DFT results

We ran r²SCAN+rVV10 on atomic Cl adsorbed on α-cristobalite SiO2(101) with 2.4 OSiMe3 and 2.4 OH per nm² (coverage 0.61 per nm², reacted: on 1 Si, CH3 came loose from the slab, and in the surface 1 Si-C bond opened) (remark: not checked against measurements; one of several forms of this termination; other products may be lower) and found that its E_ads for reactive adsorption from the gas phase (negative if exothermic) is -1.46 eV.